Simulation summary

Within rev-vdW-DF2, MoO2Cl2(ads) on NH-precovered Mo(110) with a NH areal density of 7.1 × 10^14 cm⁻² (1.12 nm² cell) (remark: the layer rearranges into a higher form than its reference, and a lower one may exist; an adsorbed state may be short-lived; it may split as it lands; the layer has a lower arrangement that the search missed; the search may have missed a lower arrangement of the layer) is found to have a minimum Mo(ads)-Mo(surf) bond distance of 2.51 Å, a shortest Cl–Mo bond length between adsorbate and surface of 2.59 Å, a shortest O–Mo bond length between adsorbate and surface of 2.10 Å, a d_max(Mo-Cl) within the adsorbate of 2.53 Å and a d_max(Mo-O) within the adsorbate of 2.11 Å.
Within rev-vdW-DF2, the Mo2N(001) slab (β phase, Mo/N termination) with MoO(NH3)Cl2 adsorbed (remark: some starts fell apart, so it may be short-lived) is found to have a minimum Mo(ads)-Mo(surf) bond distance of 2.44 Å, a shortest Cl–Mo bond length between adsorbate and surface of 2.45 Å, a shortest O–Mo bond length between adsorbate and surface of 1.96 Å, a d_max(Mo-Cl) within the adsorbate of 2.81 Å, a Mo-N bond length of the adsorbed species of 2.27 Å and a N-H bond length of the adsorbed species of 1.02 Å.